Calculated properties

Q: What does r2SCAN-L give for CaC2-type strontium carbide?
A: The calculated minimum direct band gap is 2.58 eV.

Task: estimate the HSE06 with spin-orbit coupling result for chalcopyrite silver indium sulfide (structure relaxed at the r²SCAN level).
Answer: calculated minimum direct band gap 1.46 eV
When it is measured, the band gap is 1.9 eV (chalcopyrite).

Q: What does r2SCAN+rVV10 give for α-Bi2O5Se (Aem2, no. 39)?
A: The calculated minimum direct band gap is 3.32 eV.

Q: What does r2SCANh give for jeppeite (potassium hexatitanate) (structure relaxed at the r²SCAN level)?
A: The calculated minimum direct band gap is 4.25 eV.
Measurements on it find a band gap of 3.5 eV (powder).